{"compound": "amorphous SiO2 with 4.1 OH per nm²", "system": "etch step (*O)Si(OH)3 + HCOOH(g) → *OH + Si(OCHO)(OH)3(g) (HCOOH breaking the last Si-O back bond; once the site has reacted with 2 H2O), at the Si that starts bonded to O at 1.61, O at 1.61, O at 1.63 and O at 1.65 Å, whose 1.63 Å bond breaks, 1.45 nm² cell", "method": "transition-state theory on RPBE//r2SCAN+rVV10", "remark": "r2SCAN+rVV10 missed its lab check on barriers; a higher saddle may lie on the way; one patch of a glass that a learned potential made; one site of one small amorphous model; the products lie above the transition state; the surface is metastable, as it has a lower form", "log10(r/s⁻¹) for barrier crossing per vacant site from the gas at 1 Torr and 250 °C": -21.4, "log10(r/s⁻¹) for barrier crossing per vacant site from the gas at 1 Torr and 600 °C": -12.9, "common logarithm of the rate coefficient in s⁻¹ for crossing the barrier from the adsorbed state at 25 °C": -26.9}
{"compound": "Si(100)-(2×1), with one F on each dimer atom", "system": "etch step (*Si)2(*SiF)Si• + CF4(g) → (*Si)2(*SiF)SiF + CF3(g) (the dangling bond taking F from CF4), 1.18 nm² cell", "method": "transition-state theory on r2SCAN+rVV10", "remark": "this method missed its lab check on barriers; semilocal DFT tends to lower or remove radicals' barriers", "log10(rate/s⁻¹) per free site, from the gas at 1 Torr and 25 °C": -13.1, "log10(rate/s⁻¹) per free site, from the gas at 1 Torr and 250 °C": -6.0, "log10(rate/s⁻¹) per free site, from the gas at 1 Torr and 600 °C": -2.0, "log10 of the unimolecular rate constant in s⁻¹ at 25 °C, adsorbed state to transition state": -6.7, "log10 of the unimolecular rate constant in s⁻¹ at 250 °C, adsorbed state to transition state": 1.8, "log10 of the unimolecular rate constant in s⁻¹ at 600 °C, adsorbed state to transition state": 6.3}
{"compound": "stepped Si(001)-(2×1) with rebonded SB steps, H-terminated except at the reaction site", "system": "reaction SiH4(g) → SiH3* + H* (dissociative adsorption; SiH3 goes to the Ge atom and H to the Si atom) at two neighbouring rebonded atoms at a step's foot (bare Si and bare Ge), 4.73 nm² simulation cell", "method": "transition-state theory on HSE06-D3(BJ)//r2SCAN+rVV10", "remark": "r2SCAN+rVV10 missed its lab check on barriers", "log10(rate/s⁻¹) per free site from the gas at 1 Torr, 600 °C": 4.6, "log10(rate/s⁻¹) per free site from the gas at 1 Torr, 800 °C": 4.4, "log10(rate/s⁻¹) per free site from the gas at 1 Torr, 1000 °C": 4.3, "log10 of the rate coefficient in s⁻¹ for crossing the barrier out of the adsorbed state at 400 °C": 11.2, "log10 of the rate coefficient in s⁻¹ for crossing the barrier out of the adsorbed state at 600 °C": 11.4, "log10 of the rate coefficient in s⁻¹ for crossing the barrier out of the adsorbed state at 800 °C": 11.5}
{"compound": "otherwise H-covered Ge(001)-2×1", "system": "reaction SiH2Cl2(g) → SiH2Cl* + Cl* (dissociative adsorption) at the two atoms of one dimer (bare Ge and bare Ge), 2.56 nm² cell", "method": "transition-state theory on rev-vdW-DF2//r2SCAN+rVV10", "remark": "r2SCAN+rVV10 missed its lab check on barriers", "log10(rate/s⁻¹) per free site from the gas at 1 Torr, 300 °C": 0.1, "log10(rate/s⁻¹) per free site from the gas at 1 Torr, 400 °C": 0.3, "log10(rate/s⁻¹) per free site from the gas at 1 Torr, 500 °C": 0.5, "log10 of the rate coefficient in s⁻¹ for crossing the barrier out of the adsorbed state at 300 °C": 7.8, "log10 of the rate coefficient in s⁻¹ for crossing the barrier out of the adsorbed state at 400 °C": 8.3, "log10 of the rate coefficient in s⁻¹ for crossing the barrier out of the adsorbed state at 500 °C": 8.8}
{"compound": "H-terminated 4H-SiC(0001) with bilayer steps", "system": "reaction SiH2Cl2(g) + H* → SiH2Cl* + HCl(g) (exchange with a surface group; the two bonds swap partners) at a surface C atom at a step's edge, 2.62 nm² simulation cell", "method": "transition-state theory on RPBE//r2SCAN+rVV10", "remark": "not checked against measurements", "log10(rate/s⁻¹) per free site from the gas at 1 Torr, 1100 °C": -9.3, "log10(rate/s⁻¹) per free site from the gas at 1 Torr, 1350 °C": -7.2, "log10(rate/s⁻¹) per free site from the gas at 1 Torr, 1600 °C": -5.6}